crystal  space group  functional  result
FePt5P  P4/mmm, No. 123  r²SCAN + SOC  orbital magnetic moment of iron with spins along c 0.006 μB; iron orbital moment m_orb for S ∥ a 0.044 μB
Zr4FeZn  P4/mcc, No. 124  r²SCAN + SOC  orbital magnetic moment of zirconium with spins along c -0.011 μB; orbital magnetic moment of iron with spins along c 0.034 μB; zirconium orbital moment m_orb for S ∥ a -0.011 μB; iron orbital moment m_orb for S ∥ a 0.039 μB
ScMnRhSi2  I-4m2, No. 119  r²SCAN + SOC  manganese orbital moment m_orb for the [1 0 −0.77] spin direction 0.021 μB; orbital moment μ_L of Mn for b-axis magnetisation 0.023 μB
FeRuPt6  C2/m, No. 12  r²SCAN + SOC  iron orbital moment m_orb for the [1 0.92 0.50] spin direction 0.078 μB; ruthenium orbital moment m_orb for the [1 0.92 0.50] spin direction 0.049 μB; iron orbital moment m_orb for the [0.17 −0.72 1] spin direction 0.053 μB; ruthenium orbital moment m_orb for the [0.17 −0.72 1] spin direction 0.066 μB
Ba2CrZrO6  I4/mmm  r²SCAN + SOC  orbital magnetic moment of chromium with spins along c -0.004 μB
Cr3Te2S2  C2/m, No. 12  r²SCAN + SOC  tellurium orbital moment m_orb for the [−0.04 0 1] spin direction 0.025 μB; orbital moment μ_L of Te for b-axis magnetisation 0.024 μB
BaCrN3  P21/m, No. 11  r²SCAN + SOC  Cr orbital moment for magnetization along [103] -0.009 μB; chromium orbital moment m_orb for the [1 0 0.02] spin direction -0.012 μB
MnAu5Sb  P4/mmm, No. 123  r²SCAN + SOC  manganese orbital moment m_orb for S ∥ a -0.007 μB; orbital magnetic moment of manganese with spins along c -0.002 μB